With r2SCAN, we obtain for Mo at the Σ5 (001) twist grain boundary in fcc Rh (most stable site, one solute atom per 0.72 nm²) a shortest Mo-Rh distance from the solute of 2.60 Å, a Bader charge of the Mo solute of 1.09 e and a Voronoi volume of the Mo solute of 13.5 Å³.